Q: What does r2SCAN meta-GGA give for Na2CdSiO4 (Pmn21)?
A: The ρ is 3.83 g/cc, the E_hull (compound itself excluded from the hull) is 16 meV/atom and the atomisation energy per atom is 4.62 eV per atom.

Task: estimate the r2SCAN meta-GGA result for W2TaNaS6 (P-62m, #189).
Answer: ρ 6.22 g/cc, E_hull (compound itself excluded from the hull) -42 meV/atom and atomisation energy per atom 5.41 eV per atom

Q: What does DFT (PBEsol) give for Ir2PrSi2 (P4/nmm, #129)?
A: The constant-volume pressure rise per kelvin at 300 K from DFT-PBEsol is 3.81 MPa/K and the abs(mean αL) (PBEsol, 300 K) is 6.9 10⁻⁶/K.

Q: What does r2SCAN meta-GGA give for Ba2Zn3As2O2 (I4/mmm)?
A: The ρ is 6.26 g/cc, the E_hull (compound itself excluded from the hull) is 6 meV/atom and the atomisation energy per atom is 3.68 eV per atom.

Task: estimate the r2SCAN meta-GGA result for AlLiO2 (Fmm2, #42).
Answer: εs 4.7

Q: What does linear response in PBEsol give for RhSrH3 (Pm-3m, #221)?
A: The dimensionless e-ph coupling constant is 0.18.

Q: What does AMSET (r²SCAN's bands fitted to HSE06's, with spin-orbit coupling) give for NbNaO2 (P6_3/mmc, #194) (temperature: 300, bands: hse06, carriers: holes, doping: 19)?
A: The AMSET-calculated hole mobility μh at 300 K is 155 cm²/(V s), the AMSET-calculated p-type mobility at 300 K along the axis with the second-highest mobility is 190 cm²/(V s), the POP share of the total hole scattering rate at 300 K (pure crystal) is 96 %, the inverse hole lifetime due to polar phonons in the impurity-free crystal at 300 K is 16.1 per ps, the hole mobility at p = 10¹⁹ cm⁻³ and 300 K (AMSET) is 64 cm²/(V s) and the p-type conductivity at p = 10¹⁹ cm⁻³ and 300 K (AMSET) is 103 S/cm.

Q: What does r2SCAN meta-GGA give for Ti2HoKO6 (Cmmm, #65)?
A: The ρ is 5.78 g/cc and the E_hull (compound itself excluded from the hull) is 24 meV/atom.

Q: What does r²SCAN+rVV10 give for Zn2CdPBr3 (Pm, #6)?
A: The net magnetic moment μ is 0.00 μB/atom.

Q: What does r2SCAN meta-GGA give for ZrCs2O3 (Cmcm, #63)?
A: The ΔEf is -2.67 eV per atom.

Task: estimate the r²SCAN+rVV10 result for Th2SbTe (Fm-3m).
Answer: V/N 28.4 Å³ per atom

Task: estimate the r2SCAN meta-GGA result for CdAuSb (F-43m, #216).
Answer: ρ 9.94 g/cc, E_hull (compound itself excluded from the hull) 8 meV/atom, atomisation energy per atom 2.48 eV per atom and density of states at the Fermi level 0.24 per eV per atom

Q: What does r²SCAN+rVV10 give for RbSO2F (P2_1/m, #11)?
A: The net magnetic moment μ is 0.00 μB/atom.

Q: What does r²SCAN+rVV10 give for MnCdSe2 (P-4m2, #115)?
A: The electron band mass is 0.24 mₑ.

Task: estimate the r2SCAN meta-GGA result for tetragonal SnZnNa2S4.
Answer: ΔEf -0.99 eV per atom

Q: What does HSE06, on the structure from r²SCAN give for LuBaNaF6 (P312, #149)?
A: The high-frequency dielectric constant (HSE06) is 1.96.